DFT results

a single interstitial Ir atom in a-Ni50Ta50 (starting positions at the largest voids, after relaxation, mean over sites) was studied in DFT-r2SCAN (remark: a learned potential made the glass), where its q_Bader(Ir) at the energy minimum equals -1.50 e, its V_Bader(Ir) at the energy minimum equals 20.0 Å^3, its Ir magnetic moment at the energy minimum equals 0.0 μ_B and its first-neighbour distance of the Ir atom at its local energy minimum equals 2.51 Å.